Simulation summary

## an O vacancy near the interface of amorphous Al2O3 on monolayer WSe2, 3.8 Å into the amorphous Al2O3 from interface 2, at a site bonded to 3 Al
HSE06+D3(BJ) results
remark: one site in one model
net spin moment of the cell at charge +1: 1 μB
smallest Al-Al interatomic distance across the vacant site (charge state +1): 3.33 angstrom
largest atomic Hirshfeld spin population, on Al, charge state +1: 0.39 μB

## Si₂=N• dangling bond with added F near the polar-face Si3N4/Al0.25Ga0.75N interface, 1.8 Å from the N-face Al0.25Ga0.75N (000-1) interface (interface 2) into the amorphous Si3N4
HSE results
remark: one site in one model
net spin moment of the cell at charge +1: 1 μB
nearest-neighbour distance of the F atom (F–N), q = +1: 1.447 angstrom
net atomic charge on the F atom from IAO population analysis, charge state +1: -0.23 e
largest atomic Hirshfeld spin population, on N, charge state +1: 0.76 μB

## interstitial O in the near-interface region of the Al2SiO5/GaN(0001) system, 0.4 Å into the amorphous Al2SiO5 from interface 2, the N face, (000-1), of GaN against Al2SiO5, bonded to 1 H + 1 N at charge 0, bonded to 2 Al at charge -2
HSE results
remark: one site in one model; the defect moves or rebonds away from this site
net spin moment of the cell at charge -1: 1 μB
nearest-neighbour distance of the O atom (O–H), q = -1: 0.959 angstrom
net atomic charge on the O atom from IAO population analysis, charge state -1: -0.79 e
largest atomic Hirshfeld spin population, on N, charge state -1: 0.76 μB

## an O vacancy with added N near the interface of HfO2/SiO2 on Si0.75Ge0.25(001) strained to Si, 0.1 Å into the amorphous SiO2 from interface 1, the upper (001) face of Si0.75Ge0.25 against SiO2
HSE results
remark: one site in one model
net spin moment of the cell at charge 0: 1 μB
nearest-neighbour distance of the N atom (N–Si), q = 0: 1.619 angstrom
net atomic charge on the N atom from IAO population analysis, charge state 0: -1.09 e
largest atomic Hirshfeld spin population, on N, charge state 0: 0.15 μB

## an O vacancy with added F near the interface of SiO2 on the polar faces of 4H-SiC (model 3), 0.8 Å into the amorphous SiO2 from interface 1, the Si face, (0001), of 4H-SiC against SiO2
HSE results
remark: one site in one model; its depth differs with its charge
net spin moment of the cell at charge +1: 0.00 μB
nearest-neighbour distance of the F atom (F–Si), q = +1: 1.564 angstrom
net atomic charge on the F atom from IAO population analysis, charge state +1: -0.53 e

## one H2 molecule on free-standing graphene with a divacancy whose 4 rim atoms each carry one H, dissociated and chemisorbed
r²SCAN+rVV10 results
remark: one such state, which may not be the lowest
net spin magnetic moment μ_s: 0.00 μB

## O vacancy with added S near the amorphous HfO2/amorphous InGaZn4O7 interface, 0.6 Å from interface 1 on the amorphous InGaZn4O7 side
HSE results
remark: one site in one model; the passivant doesn't stay bonded at the defect
net spin moment of the cell at charge +6: 0.00 μB
nearest-neighbour distance of the S atom (S–O), q = +6: 1.533 angstrom
net atomic charge on the S atom from IAO population analysis, charge state +6: 1.63 e

## a Si vacancy with added 2 H near the interface of HfO2/SiO2 on Si(001), 3.0 Å into the Si from interface 1, the upper (001) face of Si against SiO2
HSE results
remark: one site in one model
net spin moment of the cell at charge 0: 0.00 μB

## Ge dangling bond (backed by two Ge and one Si) with N in place of the Ge near the interface of SiO2 on relaxed Si0.25Ge0.75(001), 0.5 Å from interface 2 on the Si0.25Ge0.75 side
HSE results
remark: one site in one model
net spin moment of the cell at charge 0: 0.00 μB
nearest-neighbour distance of the N atom (N–Si), q = 0: 1.736 angstrom
net atomic charge on the N atom from IAO population analysis, charge state 0: -0.92 e

## N vacancy near the interface of Si3N4 deposited on the polar faces of GaN, interface 2 between GaN (N face, (000-1)) and amorphous Si3N4, 1.8 Å into the Si3N4, 3 Si nearest neighbours
HSE results
remark: one site in one model
net spin moment of the cell at charge 0: 1 μB
smallest Si-Si interatomic distance across the vacant site (charge state 0): 2.44 angstrom
largest atomic Hirshfeld spin population, on Si, charge state 0: 0.36 μB

## C on O's site with added H near the interface of amorphous HfO2 on amorphous InGa3Zn2O8, 1.9 Å into the amorphous InGa3Zn2O8 from interface 1
HSE results
remark: one site in one model
net spin moment of the cell at charge 0: 1 μB
largest atomic Hirshfeld spin population, on C, charge state 0: 0.51 μB

## Si vacancy near the HfO2/Si(001) interface, 0.3 Å into the Si from interface 2, the lower (001) face of Si against HfO2, at a site bonded to 2 O + 2 Si
HSE results
remark: one site in one model
net spin moment of the cell at charge +2: 0.00 μB
d_min(O-Si) across the vacancy, q = +2: 1.62 angstrom